Simulation summary

Q: What does DFT (LDA) give for hexagonal Zr6NiInGa [P-6]?
A: The computed band-gap energy is 0.00 eV.

Q: What does DFT-HSE06 give for orthorhombic BaSrMgAs2 [Cmc21] (at 0.5 GPa)?
A: The computed band-gap energy is 1.52 eV.